Task: estimate the r2SCAN+SOC result for an As substitutional on Si (next to 5 Ni, 2 Pd and 2 Pt) in Ni₅Pd₂PtSi₄ (Pm, monoclinic) (on 1 of 8 sublattice sites).
Answer: substitution energy 1.06 eV

Q: What does DFT-HSE06 give for C₃HfNbTa (P4mm, tetragonal)?
A: The density of states within about 0.4 eV of the Fermi level is 0.247 states/eV per atom.

Q: What does DFT-r2SCAN give for a neutral F vacancy defect in CCdFKO₃ (P-6c2, hexagonal) (supercell size: 42 atoms)?
A: The mean outward shift of the defect site's first shell of neighbours is -0.139 Å and the largest shift of a host atom is 0.139 Å.

Task: estimate the DFT-PBEsol result for Cd₄S₅Zn (R3m, rhombohedral).
Answer: elastic constant C13 45.49 GPa, elastic constant C33 108.0 GPa, elastic constant C44 16.63 GPa, Poisson's ratio (Hill average) 0.362, longitudinal speed of sound in a polycrystal 4.330 km/s and transverse speed of sound in a polycrystal 2.014 km/s

Q: What does DFT-r2SCAN give for Ba2SrIn3Sn3H3 (R3)?
A: The calculated band gap is 0.71 eV.

Q: What does DFT-r2SCAN give for a (11-20)-oriented surface of C₂Hf₃N₂Zr (R3m, rhombohedral) (6.5 Å thick film)?
A: The surface energy is 3.35 J/m².

Q: What does DFT-r2SCAN give for the (11-20) surface of Mo3MnGa2C2 (P3m1) (7.5 Å film)?
A: The work function is 4.08 eV.

Task: estimate the DFT-r2SCAN result for ScInGa2N4 (R-3m).
Answer: calculated widest gap near the Fermi level 1.846 eV and calculated gap between filled and empty levels 1.846 eV

Q: What does TM give for a (100)-oriented surface of calcium peroxide (Pna2₁, orthorhombic) (7.0 Å thick film) (remark: doubtful: it includes the strain energy of another functional's geometry)?
A: The surface energy is 1.28 J/m².

Q: What does SOGGA give for a neutral Pd vacancy (site 4 of 5) in MgSc3Pd12 (P4/mmm) (32-atom cell)?
A: The density of states within about 0.4 eV of the Fermi level is 0.751 states/eV per atom.

Task: estimate the optB86b-vdW result for an Ir substitutional on Ta in tantalum disilicide (P3₂12, trigonal) (on 1 of 9 sublattice sites) (remark: doubtful: it includes the strain energy of another functional's geometry).
Answer: substitution energy 1.33 eV

Task: estimate the rev-vdW-DF2 result for Bi₂OTe₂ (C2/m, monoclinic).
Answer: volume 27.6 Å³ per atom